Crystal & System & Functional & Remark & Result \\
\hline
α-cristobalite SiO2(101) with 4.9 single silanols per nm² & band of the torsion of OH bonded to Si (one mode per cell) at the reacting site before the step Hf-O-H* + ZnEt2 → Hf-O-ZnEt* + C2H6 (earlier: HfCl4 binds at O-H and loses Cl as HCl, then H2O replaces the grafted group's Cl with OH, releasing HCl (three times)), 1.6 nm² cell & DFT-PBEsol & not checked against measurements; rough, from few k-points & in-plane IR intensity per cell (x + y) 69 km/mol \\
Si0.5Ge0.5(100), with OH on each dimer's Si and H on its Ge, on alternate sides of the row & band of the O-H stretch of hydrogen-bonded OH bonded to Si (2 modes per cell) at the reacting site after the step O-H* + MoO2Cl2 → O-MoO2Cl* + HCl, 1.2 nm² cell & DFT-PBEsol & not checked against measurements; one random arrangement of the alloy; the product may have lower forms; rough, from few k-points & in-plane IR intensity per cell (x + y) 2500 km/mol \\
Si(110) with adsorbed H covering the rest of the surface & band of the bend of SiH bonded to three Si (the higher in wavenumber of 2 such; 2 modes per cell) at the reacting site after the step Ge2H6(g) → GeH3* + GeH3* (at two bonded surface atoms (bare Si and bare Ge)), in-plane cell area of 1.3 nm² & DFT-PBEsol & not checked against measurements; the product may have lower forms & per-cell infrared absorption intensity for light polarized normal to the surface 0.0 km/mol \\
half a monolayer of O in threefold-hollow sites on Mo(110), 2×1 & band of the wag of NH2 bonded to two Mo (one mode per cell) at the reacting site after the step NH3 → NH2* + H* (NH3 dissociates at a bond to H), in-plane cell area of 1.1 nm² & DFT-PBEsol & not checked against measurements; the product may have lower forms & per-cell infrared absorption intensity for light polarized normal to the surface 0.1 km/mol \\
bare Ru(0001) surface & band of the C-O stretch of CO bonded to Ru (mixed with the C-O stretch of CO bonded to W; one mode per cell) at the reacting site after the step W(CO)6 → W(CO)5* + CO*, in-plane cell area of 1.0 nm² & rev-vdW-DF2 & not checked against measurements; the product may have lower forms & per-cell infrared absorption intensity for light polarized normal to the surface 12 km/mol \\
hydroxylated bixbyite-type In2O3(111) (3.4 bridging OH nm⁻²) & band of the rock of CH3 bonded to Si (mixed with the antisymmetric Si-C stretch of CH3 bonded to Si; the 3rd highest in wavenumber of 3 such; 2 modes per cell) at the reacting site after the step O-H* + SiMe3(NMe2) → O-SiMe3* + HNMe2, in-plane cell area of 1.8 nm² & r²SCAN+rVV10 & not checked against measurements; noisy force constants; the product may have lower forms & per-cell infrared absorption intensity for light polarized normal to the surface 0.4 km/mol \\
bare Ir(111) surface & band of the skeletal bend at CH bonded to two C and Pt (mixed with the skeletal bend at Pt bonded to eight C; bend of CH bonded to two C and Pt; one mode per cell) at the reacting site after the step Pt(MeCp)Me3 → C9H15Pt* + H* (Pt(MeCp)Me3 dissociates at a C-H bond of the ring's methyl), in-plane cell area of 1.0 nm² & r²SCAN+rVV10 & not checked against measurements; the product may have lower forms & per-cell infrared absorption intensity for light polarized normal to the surface 0.3 km/mol \\
β-Si3N4(0001) with 6.0 NH2 and 6.0 NH per nm² & band of the rock of NH2 bonded to Si (the higher in wavenumber of 2 such; 4 modes per cell) at the reacting site after the step N-MoF5* + N2H4 → N-MoF4(NHNH2)* + HF (earlier: MoF6 binds at N-H and loses F as HF; one surface proton had also moved), 1.5 nm² cell & DFT-PBEsol & not checked against measurements; the product may have lower forms; rough, from few k-points & in-plane IR intensity per cell (x + y) 570 km/mol \\
adsorbate-free amorphous InGaZnO4 & band of the antisymmetric Zn-O stretch of O bonded to Al and two Zn (one mode per cell) at the reacting site after the step AlMe2* → AlMe* + Me* (earlier: AlMe3 monomer dissociates at its bond to Me), in-plane cell area of 1.2 nm² & DFT-PBEsol & not checked against measurements; one small patch, and a learned potential made the glass; the product may have lower forms & per-cell infrared absorption intensity for light polarized normal to the surface 1.7 km/mol \\
AlN(10-10) with 1 ML NH2 atop surface Al and 1 ML H atop surface N (one per site) & band of the twist of NH2 bonded to Al and Hf (mixed with the bend of NH bonded to three Al; one mode per cell) at the reacting site after the step N-H* + N-Hf(NH2)3* → (N)2Hf(NH2)2* + NH3 (earlier: HfCl4 binds at N-H and loses Cl as HCl, then NH3 replaces the grafted group's Cl with NH2, releasing HCl (three times)), in-plane cell area of 0.9 nm² & DFT-PBEsol & not checked against measurements; the product may have lower forms; rough, from few k-points & in-plane IR intensity per cell (x + y) 230 km/mol \\
bare W(110) surface & band of the C-O stretch of CO bonded to Mo (the 2nd highest in wavenumber of 3 such; one mode per cell) at the reacting site after the step Mo(CO)6 → Mo(CO)5* + CO*, in-plane cell area of 1.1 nm² & rev-vdW-DF2 & not checked against measurements; the product may have lower forms & per-cell infrared absorption intensity for light polarized normal to the surface 0.3 km/mol \\
hydroxylated α-Al2O3(0001) surface with 15.3 bridging OH groups per nm² & band of the bend of OH bonded to two Al and Ru (mixed with the bend of OH bonded to two Al; the 3rd highest in wavenumber of 3 such; 2 modes per cell) at the reacting site after the step O-H* + RuCp2 → O-Ru(C5H5)* + CpH, in-plane cell area of 1.4 nm² & rev-vdW-DF2 & not checked against measurements; the product may have lower forms & per-cell infrared absorption intensity for light polarized normal to the surface 37 km/mol \\
hydroxylated hexagonal La2O3(0001), with 10.0 OH per nm² & band of the bend of OH bonded to three La (one mode per cell) at the reacting site after the step O-H* + SiMe3(NMe2) → O-SiMe3* + HNMe2, 1.2 nm² cell & DFT-PBEsol & not checked against measurements; one of several forms of this termination; the product may have lower forms & per-cell infrared absorption intensity for light polarized normal to the surface 3.4 km/mol \\
dimerized Ge(100)-(2×1) slab with one Ge–SH and one Ge–H bond per dimer (all Ge–SH on the same side of the row) & band of the S-H stretch of weakly hydrogen-bonded SH bonded to Ge (3 modes per cell), in-plane cell area of 1.3 nm² & DFT-PBEsol & not checked against measurements; rough, from few k-points & in-plane IR intensity per cell (x + y) 870 km/mol \\